First-principles data

CaHgBr2 in R-3m, (11-20) face, d_slab = 6.2 Å | r2SCAN meta-GGA | γ_surf: 0.23 J m⁻²
Sc2Rh4ZnSn in R-3m, (10-10) surface, 5.1 Å film | r2SCAN+rVV10 | γ_surf: 2.18 J m⁻²
BaSbO2Cl in Cmcm, (100) face, d_slab = 8.7 Å | HSE06 hybrid DFT | γ_surf: 0.66 J m⁻²
BaMgAu2Zn in I-4m2, (100) face, d_slab = 6.5 Å | HISS (remark: doubtful: it includes the strain energy of another functional's geometry) | γ_surf: 0.72 J m⁻²